Computed values

Within r²SCAN+D3(BJ), VZr2Se3S3 in P1 is found to have a formation energy of -1.42 eV per atom. Within PET-OMat-S (machine-learned potential), Ta2Zr2GeSi in P4mm is found to have a lowest optical phonon at the zone centre (negative if imaginary) of 64.41 cm⁻¹. Within r2SCAN meta-GGA, C4MoSiV2 in P3m1, no. 156 (-1% biaxial strain in the (0001) plane) is found to have a lattice constant a of 3.114 Å, a lattice constant c of 10.81 Å, a density of 5.013 g/cm³, a mean distance to the nearest neighbour of 1.911 Å, a shortest distance from V to its first shell of neighbours of 1.887 Å and a longest distance from V to its first shell of neighbours of 2.030 Å. Cu2InLaO4 in P-3m1, no. 164 (-1.5% biaxial strain in the (0001) plane) was studied in r2SCAN meta-GGA (remark: without LO-TO splitting), where its highest zone-center phonon equals 711 cm⁻¹. Within PET-OMAD-S (machine-learned potential), GaIn2P3 in I-4m2, no. 119 (-2.25% biaxial strain in the (001) plane) is found to have an energy relative to the unstrained cell of 7.329 meV/atom and a mean in-plane stress, positive in tension of -2.238 GPa. Within HSE06 hybrid DFT, InGa2Al2As5 in I-4m2 (-1.5% uniaxial strain along [110]) is found to have a computed band gap of 1.41 eV. Within DFT (PBEsol), Bi2Ga3In2N3 in R3m, no. 160 is found to have a volume of 18.7 Å³ per atom. Within PBEsol+D3(BJ), AuNa3Se2 in R-3c, no. 167 is found to have a computed smallest direct gap of 2.627 eV. Within HSE06 hybrid DFT, I3Rb2Tl in Immm, no. 71 (+0.75% biaxial strain in the (001) plane) is found to have a lattice constant a of 5.224 Å, a lattice constant b of 7.382 Å, a lattice constant c of 15.47 Å, a density of 4.210 g/cm³, a mean distance to the nearest neighbour of 3.637 Å and a shortest distance from Tl to its first shell of neighbours of 3.598 Å. Within r2SCAN meta-GGA, As4Ga5P in I-4, no. 82 is found to have a lowest optical phonon at the zone centre (negative if imaginary) of 96.93 cm⁻¹. BeMg4S5 in I-4m2, no. 119 was studied in DFT (PBEsol), where its volume equals 20.7 Å³ per atom. MgCd2SeTe2 in Cm (at 4 GPa) was studied in GW (G₀W₀@r²SCAN), where its computed smallest direct gap equals 2.468 eV. BaPb2S3 in P-3m1, no. 164 was studied in r2SCAN meta-GGA, where its density equals 6.241 g/cm³, its mean distance to the nearest neighbour equals 3.044 Å, its lattice constant a equals 4.338 Å, its lattice constant c equals 10.58 Å and its mean distance from the Pb site to its 6 nearest neighbours equals 3.026 Å. Within LDA (VWN), ReSSe in P-3m1, no. 164 is found to have a density of states within about 0.2 eV of the Fermi level of 0.631 states/eV per atom. B2Ba2CdO6 in C2/m, no. 12 (+1% uniaxial strain along [010]) was studied in N12, where its computed smallest direct gap equals 3.521 eV. ditungsten nitride in P6_3/mmc, no. 194 (+1.6% biaxial strain in the (0001) plane) was studied in HSE06 hybrid DFT, where its volume equals 12.3 Å³ per atom. Within rVV10, Sc2GeSe4 in R-3m is found to have a formation energy of -0.60 eV per atom. AgSe2Y in C2/m, no. 12 was studied in MACE-MPA-0 (machine-learned potential), where its bulk modulus equals 37 GPa. Within r2SCAN meta-GGA, AgCLu2Ru in P4/mmm, no. 123 is found to have a computed band gap of 0.00 eV. Within PET-OMat-S (machine-learned potential), GaHg2NaS4 in I-42m, no. 121 (remark: without LO-TO splitting) is found to have a highest zone-center phonon of 324 cm⁻¹. zinc aluminum selenide in I-42m, no. 121 was studied in MS1, where its formation energy equals -0.88 eV per atom. Within r2SCAN meta-GGA, zinc germanium arsenide in R3m, no. 160 (on the lattice of ZnSnAs2) is found to have a density of states within about 0.2 eV of the Fermi level of 0.153 states/eV per atom and a mean Fermi velocity of 3.910 10⁵ m/s. Within PET-OMAD-S (machine-learned potential), GaN8Sc7 in P4/mmm, no. 123 is found to have a shear modulus (Hill average) of 156.6 GPa, a Young's modulus (Hill average) of 369.3 GPa, an elastic constant C11 of 401.7 GPa, an elastic constant C12 of 65.86 GPa, an elastic constant C13 of 101.1 GPa and an elastic constant C33 of 387.1 GPa. Within SCAN0, WAlO4 in C2/m (+4.5% shear strain between [100] and [010]) is found to have a computed smallest direct gap of 3.391 eV.